First-principles data

[vdW-DF2] HfSn4S2Se8 in P3m1, trigonal, titanium on the tin site (site 2 of 4), 1 of 12 replaced: theoretical electronic gap between occupied and empty levels = 0.078 eV
[HSE] In4Ga2As3Sb3 in P1, triclinic, neutral vacancy on the indium sublattice (site 3 of 4), supercell of 36 atoms: theoretical electronic gap between occupied and empty levels = 0.000 eV
[GGA-PBEsol] Ge5Si7 in Pm, monoclinic, phosphorus on the silicon site (site 3 of 7), 1 of 14 replaced: theoretical electronic gap between occupied and empty levels = 0.000 eV
[r2SCAN0] HfMoO4 in I4_1/amd, tetragonal, antimony on the molybdenum site, 1 of 4 replaced: theoretical electronic gap between occupied and empty levels = 1.692 eV, net magnetic moment of the simulation cell (spin only) = 5 μB, maximum local spin moment = 1.478 μB
[HSE] ScInAl2N4 in P3m1, neutral Al vacancy (site 3 of 4), 48-atom cell: theoretical electronic gap between occupied and empty levels = 0.569 eV, net magnetic moment of the simulation cell (spin only) = 3 μB, maximum local spin moment = 0.633 μB
[HISS] shcherbinaite (V2O5), tellurium on the vanadium site, 1 of 8 replaced: theoretical electronic gap between occupied and empty levels = 2.830 eV, net magnetic moment of the simulation cell (spin only) = 1 μB, maximum local spin moment = 0.748 μB
[HSE] Ga8N7P in Cm, neutral Ga vacancy (site 2 of 6), 32-atom cell: theoretical electronic gap between occupied and empty levels = 0.000 eV, net magnetic moment of the simulation cell (spin only) = 1 μB, maximum local spin moment = 0.205 μB
[LDA] PdSe6Cl2 in P2_1/c, monoclinic, arsenic on the selenium site (site 1 of 3), 1 of 24 replaced: theoretical electronic gap between occupied and empty levels = 0.188 eV
[HSE] CdAt3 in C2, monoclinic, neutral vacancy on the astatine sublattice (site 1 of 4), supercell of 32 atoms: theoretical electronic gap between occupied and empty levels = 0.966 eV, net magnetic moment of the simulation cell (spin only) = 1 μB, maximum local spin moment = 0.104 μB
[GGA-PBEsol] NaCdAs in Pnma, orthorhombic, tin on the arsenic site, 12.5% Sn substitution: theoretical electronic gap between occupied and empty levels = 0.000 eV
[GGA-PBEsol] ordered Pb2SnS1.5Te1.5 in P3m1, trigonal: theoretical electronic gap between occupied and empty levels = 0.059 eV, theoretical largest spacing between adjacent energy levels near the Fermi level = 0.211 eV
[DSH] SrV3O7 in Pmmn, orthorhombic, gold on the vanadium site (10-fold site), 8.33% Au substitution: theoretical electronic gap between occupied and empty levels = 2.684 eV, net magnetic moment of the simulation cell (spin only) = 8 μB, maximum local spin moment = 0.834 μB